When Ti2ZnAl2Ga in P2/m is calculated with HSE12s, the density of electronic states g(E) within roughly 0.4 eV on either side of the Fermi level is 0.322 states/eV per atom and the mixing energy relative to Ti2ZnAl3 and Ti2ZnGa3 in the Cmmm structure is -7.657 meV atom⁻¹.
When GdCuCd (10-10) in P-62m (6.4 Å film) is calculated with HSE06 hybrid DFT (remark: doubtful: it includes the strain energy of another functional's geometry), the specific surface energy is 1.3 J/m².